DFT results

Calculations on α-Y<sub>2</sub>NCl<sub>3</sub> with DFT (PBEsol) yield a computed largest gap near E<sub>F</sub> of 3.554 eV and a computed HOMO-LUMO gap of 3.554 eV.

With HSE06 hybrid DFT, we obtain for the (11-20) In4 Mg1 Ni2 surface (#166) (10.7 Å thick) a DOS near E<sub>F</sub> (about ±0.2 eV) of 0.374 states/eV per atom.

With r2SCAN meta-GGA, we obtain for the (11-20) surface of BeZn3S2Se2 (R3m) (5.7 Å film) an E<sub>vac</sub> − E<sub>CBM</sub> of 3.55 eV.

With r2SCAN+rVV10, we obtain for Cl substituting for O (2-fold site) in KLiSO4 (P63) (1 in 24) (remark: doubtful: it includes the strain energy of another functional's geometry) a ΔE<sub>sub</sub> of 3.25 eV.